First-principles data

| Compound | Symmetry | Method | Bulk modulus B [GPa] |
|---|---|---|---|
| rhombohedral CoFeO₃ | R3c, #161 | SevenNet-0 (machine-learned potential) | 103 |